Within r2SCAN, W substituting for Al at the Σ5 (310)[001] symmetric tilt grain boundary in L12 Al3Sc (substituting for Al 1.2 Å from the boundary plane, one solute atom per 1.06 nm²) (remark: not checked against measurements) is found to have an impurity segregation energy with respect to a substitutional lattice site in bulk Al₃Sc (negative if bound) of -0.67 eV.